Simulation summary

Crystal	Symmetry	Case	Method	Remark	Result
As2 Fe1 Ga1 O6	R3m, No. 160	-	PBE	not the ground state	density ρ 4.603 g/cc; average distance from each atom to its closest neighbor 1.851 angstrom; cell parameter a 5.559 angstrom; length of lattice vector c 15.02 angstrom; average bond length from As to its 3 closest atoms 1.835 angstrom
Ge1 Li1 Mg1 Na1 O4	C2/m, No. 12	2 + 2 superlattice	mBJ	doubtful	m_h* (harmonic average over directions) 1.671 m_e
Co1 Ni1 Pt1	P3m1, No. 156	-	LDA	-	electronic density of states near the Fermi level (within about 0.4 eV) 1.259 states/eV per atom; spin polarization ratio near the Fermi energy -58.66 %; highest spin moment of any atom 1.758 Bohr magnetons
Br1 Cl1 Pt1	-	sheet	r²SCAN+rVV10	-	electronic density of states near the Fermi level (within about 0.2 eV) 2.096 states/eV per atom